Simulation summary

compound & space group & case & functional & remark & total spin moment m_s of the cell [μB] & maximum local spin moment [μB] \\
\hline
WMoS4 & #8 & Bi atom occupying a Mo lattice site (site 1 of 2), 1 in 6 & r2SCAN+D3(BJ)-ATM & doubtful & 0.340 & 0.111 \\